First-principles data

Tm4Ni2InGe4 [C2/m] / r2SCAN / real part of the dielectric function at 633 nm: 6.0 / optical dielectric constant (imaginary part, 633 nm): 21
RhCu [P4/nmm] / r2SCAN / real part of the dielectric function at 633 nm: -17 / optical dielectric constant (imaginary part, 633 nm): 30
La2CoPtN [P4/mmm] / r2SCAN / real part of the dielectric function at 633 nm: 0.12 / optical dielectric constant (imaginary part, 633 nm): 17
Co3Sn2Se2 [R-3m] / r2SCAN / real part of the dielectric function at 633 nm: 8.9 / optical dielectric constant (imaginary part, 633 nm): 17
Sr2Au4Ge3Bi [P-4m2] / r2SCAN / real part of the dielectric function at 633 nm: -1.4 / optical dielectric constant (imaginary part, 633 nm): 12
La2CS [R-3m] / r2SCAN / real part of the dielectric function at 633 nm: 5.6 / optical dielectric constant (imaginary part, 633 nm): 5.9
Sc5Cu2Te [I4/mcm] / r2SCAN / real part of the dielectric function at 633 nm: -1.0 / optical dielectric constant (imaginary part, 633 nm): 15
Cu3Au8Al2 [C2/m] / r2SCAN / real part of the dielectric function at 633 nm: -11 / optical dielectric constant (imaginary part, 633 nm): 14
ScTi2NiIr2Al3 [Amm2] / r2SCAN / real part of the dielectric function at 633 nm: 1.9 / optical dielectric constant (imaginary part, 633 nm): 24
Ce6Mg23Ge [Fm-3m] / r2SCAN / real part of the dielectric function at 633 nm: -6.9 / optical dielectric constant (imaginary part, 633 nm): 18
Hf5Pd9P7 [Amm2] / r2SCAN / real part of the dielectric function at 633 nm: 4.9 / optical dielectric constant (imaginary part, 633 nm): 20
La2Ni3PdSb4 [P-4m2] / r2SCAN / real part of the dielectric function at 633 nm: 0.88 / optical dielectric constant (imaginary part, 633 nm): 17